Computed values

AlB2-type YB<sub>2</sub> in P6/mmm, No. 191, along: 0 0 1 by DFT (PBEsol) → ideal strength in tension 38.2 GPa, strain at ultimate tensile strength (UTS) 28 %